DFT results

Q: What does WC give for As2Mo3P (space group P-62c, #190) (remark: doubtful: it includes the strain energy of another functional's geometry)?
A: The formation energy referenced to the P-6m2 phases of MoP and MoAs is 19.47 meV per atom.